DFT results

* a-SiO$_{2}$ (4.1 OH/nm²), reaction O-H* + MoCp2H2 → O-MoH(C5H5)2* + H2 (MoCp2H2 = bis(cyclopentadienyl)dihydridomolybdenum), 1.45 nm² cell, gas at 10 Pa: transition-state theory on rev-vdW-DF2//r²SCAN+rVV10 (remark: not checked against measurements; one patch of a glass that a learned potential made; the reference surface relaxed to a lower form; the slab has a lower form; the surface rearranged as it relaxed) 250 °C desorption rate constant of the gaseous product, as log10(k/s⁻¹) 12.6